First-principles data

PBEsol + dilute-defect thermodynamics gives Mo3Si (Pm-3n) (0.2 at.% excess Si) (remark: the same calculation in r2SCAN missed its lab check on diffusion in compounds; a lower path may exist; the path's top is no true saddle, so the barrier is a little low) an effective activation energy at 300 °C of diffusion by the Si interstitial, formation plus migration of 5.54 eV. rev-vdW-DF2 on r2SCAN+rVV10 geometries predicts that single Y atom on free-standing monolayer 1H-MoS2 with a single Mo vacancy (remark: not checked against measurements; a trap on the path costs more to leave; leaving the opening costs more) has a barrier to pass through the sheet from where it lands of 0.14 eV. rev-vdW-DF2 on r2SCAN+rVV10 geometries predicts that the reaction Si-O + H2O → Si-OH + H-O of one molecule with one Si-O bond in BSG (Si30B8O72, B:Si = 4:15) (single typical site: bond length 1.62 Å, Si under attack with 4 O neighbors, departing O with 2 Si neighbors and a bond angle of 136°) (remark: not checked against measurements; the glass is a bond-switching model) has an energy of the molecule beside the bond before it reacts (relative to the free gas and the empty glass) of 0.13 eV. DFT (r2SCAN) predicts that Ba-substituted polar orthorhombic HfO2 with Ba on 3.12% of cation sites and 1.56% of the O sites vacant to compensate it (0% biaxially strained (111) film, disorder represented by a single Hf31BaO63 SQS, concerted polarization flip, polar and spacer layers exchanging roles) (remark: not checked against measurements; another path to the same state is lower) has a switching barrier of 68.8 meV per formula unit. r2SCAN+rVV10//rev-vdW-DF2 gives O2 adsorbate on Si-terminated RhSi(011) with the MnP structure (lattice axes b < a < c) (remark: the same calculation in rev-vdW-DF2 missed its lab check on binding energies) a harmonic free energy of adsorption at 10 Pa (200 °C) of -0.88 eV, a harmonic free energy of adsorption at 10 Pa (300 °C) of -0.64 eV and a harmonic free energy of adsorption at 10 Pa (400 °C) of -0.40 eV. r2SCAN + SOC + a Boltzmann size-effect model predicts that L10 ZnPd (P4/mmm) (no grain boundaries, completely diffuse surface scattering, orientation average) (remark: not checked against measurements; its bulk resistivity comes from a calculation that missed its lab check) has a thin-film resistivity at 295 K (5 nm thick) of 15.4 μΩ cm, a thin-film resistivity at 295 K (10 nm thick) of 10.2 μΩ cm, a thin-film resistivity at 295 K (20 nm thick) of 7.25 μΩ cm and a thin-film resistivity at 295 K (50 nm thick) of 5.36 μΩ cm. RPBE predicts that missing O atom near the interface of a HfO2 film on Si(001) (0.3 Å into the amorphous HfO2 from interface 1, the upper (001) face of Si against HfO2, total charge 0, reaction: among the atoms of the O vacancy + H2, a step that breaks Si-H, Si-H and O-Hf and forms Si-H and Si-H) (remark: one path at one site in one model; not checked against measurements) has a reaction energy (final less initial state) of 0.31 eV. BEEF-vdW on rescaled rev-vdW-DF2 geometries gives substitutional Sb at the Si site 0.3 Å below the Ni/Si-terminated NiSi(111) surface (indexed with b < a < c) (remark: the same calculation in rev-vdW-DF2 missed its lab check on pure metals) a substitution energy (Sb taken from gaseous SbH3 minus 3/2 H2, Si returned to solid Si) of -1.73 eV and a segregation energy (from the like site 4.9 Å deep, negative if this site is favored) of -1.80 eV. r2SCAN+rVV10 predicts that the reaction AcOH → OAc* + H* (by O-H scission; AcOH = acetic acid) on hydroxylated monoclinic ZrO2(-111), with 4.5 bridging OH per nm² (1.33 nm² cell) (remark: not checked against measurements) has a reaction energy (from the separated reactants to the adsorbed products) of -1.54 eV. PBEsol + transition-state theory with r2SCAN vibrations gives AlCu (C2/m) (stoichiometric compound, cell setting with β = 125°) (remark: the same calculation in r2SCAN missed its lab check on diffusion in compounds; leaves out a mechanism that could be faster; a lower path may exist) a Arrhenius activation energy at 300 °C of the net-transport (not tracer) diffusivity of whole formula units (along b) of 1.74 eV, a log10 of the net-transport (not tracer) diffusivity of whole formula units in cm²/s at 100 °C (along b) of -24.7, a log10 of the net-transport (not tracer) diffusivity of whole formula units in cm²/s at 300 °C (along b) of -16.6 and a log10 of the net-transport (not tracer) diffusivity of whole formula units in cm²/s at 400 °C (along b) of -14.3. r2SCAN with half a core hole predicts that an O atom (neighbours Zn at 1.97 Å (which has 4 O), In at 2.13 Å (6 O), Zn at 2.13 Å (4 O), In at 2.15 Å (5 O); 2.89 Å from the defect) at an O vacancy (charge +2; the missing O was bonded to 2 Ga and 1 Zn; nearest metals Zn at 2.1 Å, Ga at 2.3 Å, Ga at 2.8 Å, Zn at 3.1 Å and In at 3.1 Å) in amorphous In-Ga-Zn-O (In:Ga:Zn = 2:1:2) (1 eV broadening, energies calibrated against the measured ZnO peak) (remark: not checked against measurements; a learned potential made the glass) has a peak cross-section of the O K-edge absorption (1st of 2 peaks) of 1.01 Mb and a peak cross-section of the O K-edge absorption (2nd of 2 peaks) of 0.97 Mb. DFT (PBEsol) predicts that the (32-54) twin boundary in WC-type MoP (remark: not checked against measurements) has a work of separation of 3.09 J/m².